An In atom (bonded to 6 O at 2.06 to 2.61 Å) in amorphous indium zinc oxide with an atomic In:Zn ratio of 5:1 (defect-free, quenched sample 5) was studied in r2SCAN (remark: such values missed their lab check, which had only other elements; a learned potential made the glass), where its quadrupole coupling constant C_Q of ¹¹⁵In equals 335 MHz and its asymmetry parameter η of the electric field gradient tensor equals 0.69.
Within r2SCAN+rVV10, a lone Zn adatom at a step of Rh(100) whose edge runs along a close-packed row (remark: this method missed its lab check on barriers; the program warned about an electronic state; the slab's magnetism may be an artefact) is found to have an upper-terrace surface diffusion activation energy, hop mechanism of 0.680 eV, a step-edge diffusion barrier (hopping along the step's foot) of 0.512 eV, an E$_{hop}$ for descent over the step (from the upper edge) of 0.913 eV, an E$_{ES}$ (hopping), descent saddle relative to terrace saddle of 0.314 eV, a step-down diffusion barrier via atomic exchange, relative to the upper-edge site of 1.343 eV and a ΔE$_{ES}$ for the exchange mechanism, E$_{TS}$(descent) − E$_{TS}$(terrace) of 0.744 eV.